First-principles data

Q: What does transition-state theory on HSE06-D3(BJ)//r2SCAN+rVV10 give for the reaction O-[C3H9Si]* + RuCp2 → O-Ru(C5H5)* + [C3H9Si]C5H5 (RuCp2 = bis(cyclopentadienyl)ruthenium) at a full inhibitor layer of (dimethylamino)trimethylsilane (bound by SiMe3(NMe2) + H* → SiC3H9* + C2H7N; 0.7 per nm²) on methylated amorphous SiO2 (a model of SiOCH), with 2.8 Si-CH3 and 1.4 OH per nm² (1.45 nm² cell, gas at 10 Pa) (remark: not checked against measurements; a higher saddle may lie on the way; from a constrained structure, not a true saddle; one patch of a glass that a learned potential made; the slab may have a lower form; with estimated vibrations)?
A: The log10 of the net rate per site in s⁻¹ at 150 °C, ignoring competing reactions is -38.0, the log10 of the net rate per site in s⁻¹ at 250 °C, ignoring competing reactions is -30.8 and the log10 of the net rate per site in s⁻¹ at 350 °C, ignoring competing reactions is -25.9.